Simulation summary

Q: What does RPBE give for palladium cluster (n = 2) on a bare ZrN(100) substrate (minimum-energy configuration found, non-reacted with the surface) (remark: the same calculation in r2SCAN+rVV10 missed its lab check; this method wrongly makes the bulk metal magnetic)?
A: The energy per atom relative to the bulk metal is 0.50 eV.

Task: estimate the DFT-PBEsol result for Al_4 adsorbed on pristine rutile TiO2(110) (minimum-energy configuration found, non-reacted with the surface) (remark: the same calculation in r2SCAN+rVV10 missed its lab check; an atom lies within the surface; the lowest form lies wholly beneath the top layer; depends on the slab's thickness).
Answer: energy per atom relative to the bulk metal -0.83 eV, binding energy per atom against free atoms (positive if bound) 4.64 eV and energy to split into adsorbed clusters of 2 and 2 atoms -1.61 eV